Calculated properties

According to r²SCAN, Eu6ReO12 (space group R-3) has a ρ × λ (worst axis) of 337 ×10⁻¹⁶ Ω m² and a spin polarization P of the electric current of 100 %.
At the r²SCAN level, Eu2PdSi3 (space group P6/mmm) shows an interband imaginary permittivity ε″ at 3 eV of 11 and an interband imaginary permittivity ε″ at 5 eV of 7.2.